{"compound": "Sn₃S₂Se₄", "space_group": "R3", "system": "at 1.5 GPa", "method": "LDA", "calculated smallest direct gap [eV]": 0.674}
{"compound": "wurtzite AlP", "space_group": "P6₃mc", "method": "LDA", "bulk modulus [GPa]": 89, "measured": "AlP (F-43m): bulk modulus 95 GPa"}